Simulation summary

TaNb₉(101) (P4/mmm, No. 123), 9.6 Å film | AM05 | work function 3.13 eV
Ag₆Al, (101) thin film, about 9 Å thick ({771} on the underlying cubic axes), with Au for the outermost Ag | HSE06 hybrid DFT | work function 4.26 eV
MoRuGe₄(100) (P2₁/m, No. 11), 18.9 Å film | DFT (PBEsol) | surface energy 1.36 J/m²
IrB3 (P-6m2), (11-20) surface, 4.4 Å film | DFT-LDA (remark: doubtful: it includes the strain energy of another functional's geometry) | surface energy 2.44 J/m²
HfMnIr₂ (Pmmm, No. 47), neutral Ir antisite on the Mn site, 32-atom cell | r²SCAN+rVV10 | density of states within about 0.4 eV of the Fermi level 0.387 states/eV per atom | spin polarisation near the Fermi level 3.25 % | net spin moment of the cell 3.642 μB | largest spin moment on one atom 3.921 μB
CaY₂Ru, (110) thin film, about 10 Å thick (on the ordered crystal's own axes), with Mg for the outermost Ca | rev-vdW-DF2 | calculated band gap 0.00 eV
Co2NiPd2Si10 (Immm) | DFT (PBEsol) | density of states within about 0.4 eV of the Fermi level 0.214 states/eV per atom | energy of mixing from Co2Ni3Si10 and Co2Pd3Si10 in the Immm structure 6.276 meV/atom
LiGaS₂ (I4̄2d, No. 122) | MGGAC | median energy of the optical transitions 7.786 eV
Nb₈V₂Mo, (100) thin film, about 8 Å thick (on the ordered crystal's own axes), with W for the outermost V | BLYP (remark: doubtful) | density of states within about 0.2 eV of the Fermi level 0.988 states/eV per atom
Ac₂MnNiO₆ (C2/m, No. 12), Pb incorporated on the Mn sublattice, 1 in 4 | DFT (PBEsol) | net spin moment of the cell 17 μB | largest spin moment on one atom 2.715 μB
Cu4CrSe4 (I-42m), W substituting for Cr, 1 in 4 | DFT (PBEsol) | density of states within about 0.4 eV of the Fermi level 0.427 states/eV per atom | spin polarisation near the Fermi level 81.44 % | net spin moment of the cell 8 μB | largest spin moment on one atom 2.671 μB
Nb₂WTiC₄ (R3m, No. 160) | PET-OMAD-S (machine-learned potential) | volume 10.5 Å³ per atom
La₂PoTe (P4/mmm, No. 123) | HSE06 hybrid DFT | calculated band gap 0.00 eV
Cs6Pt3CP5 (P1), far pair | HSE06 hybrid DFT | calculated widest gap near the Fermi level 0.856 eV | calculated gap between filled and empty levels 0.856 eV | interaction energy of the pair (negative for attraction) -0.028 eV
PtZn₃ (Pmmn, No. 59) | DFT (PBEsol) (remark: without LO-TO splitting) | top optical phonon 220 cm⁻¹
Sr₂PdGe₂ (C2/m, No. 12) | DFT (PBEsol) | elastic Debye temperature 237.2 K